Computed values

Task: estimate the r²SCAN result for Ni5RuZn6 (Cmmm).
Answer: interband ε2 at 3 eV 8.4 and interband ε2 at 5 eV 9.9

Q: What does r²SCAN give for La3Rh2Pt7 (R-3m)?
A: The interband ε2 at 3 eV is 15 and the interband ε2 at 5 eV is 7.9.

Task: estimate the r²SCAN result for ZrPtCu4 (F-43m).
Answer: interband ε2 at 0.5 eV 95, interband ε2 at 0.75 eV 64, interband ε2 at 1 eV 44, interband ε2 at 1.25 eV 19, interband ε2 at 1.5 eV 7.6 and interband ε2 at 2 eV 18

Q: What does r²SCAN give for La2Pd4Pt2Ge (I4/mmm)?
A: The interband ε2 at 3 eV is 13 and the interband ε2 at 5 eV is 7.5.

Task: estimate the r²SCAN result for Mg2Ir5B2P (P4/mbm).
Answer: interband ε2 at 0.5 eV 24, interband ε2 at 0.75 eV 26, interband ε2 at 1 eV 22, interband ε2 at 1.25 eV 16, interband ε2 at 1.5 eV 15 and interband ε2 at 2 eV 16

Task: estimate the r²SCAN result for Y2Ni2Au (P4/mbm).
Answer: interband ε2 at 0.5 eV 70, interband ε2 at 0.75 eV 44, interband ε2 at 1 eV 31, interband ε2 at 1.25 eV 26, interband ε2 at 1.5 eV 25 and interband ε2 at 2 eV 19

Q: What does r²SCAN give for LaCo2Al2B (P4/mmm)?
A: The interband ε2 at 3 eV is 13 and the interband ε2 at 5 eV is 8.0.

Q: What does r²SCAN give for AgTeSe2 (I4/mmm)?
A: The interband ε2 at 0.5 eV is 107, the interband ε2 at 0.75 eV is 71, the interband ε2 at 1 eV is 33, the interband ε2 at 1.25 eV is 16, the interband ε2 at 1.5 eV is 8.3 and the interband ε2 at 2 eV is 3.7.

Task: estimate the r2SCAN+rVV10 result for SrCaLa2S4 (P2/m).
Answer: interband ε2 at 0.5 eV 2.7, interband ε2 at 0.75 eV 5.3, interband ε2 at 1 eV 4.9, interband ε2 at 1.25 eV 1.7, interband ε2 at 1.5 eV 1.1 and interband ε2 at 2 eV 1.7

Task: estimate the r²SCAN result for SrAg6In2 (P4/mmm).
Answer: interband ε2 at 3 eV 3.9 and interband ε2 at 5 eV 3.8

Task: estimate the r²SCAN result for IrPd2Al2 (Cmmm).
Answer: interband ε2 at 3 eV 10 and interband ε2 at 5 eV 7.5

Task: estimate the r²SCAN result for HfRhIrPt (Pmmm).
Answer: interband ε2 at 0.5 eV 14, interband ε2 at 0.75 eV 29, interband ε2 at 1 eV 35, interband ε2 at 1.25 eV 30, interband ε2 at 1.5 eV 28 and interband ε2 at 2 eV 18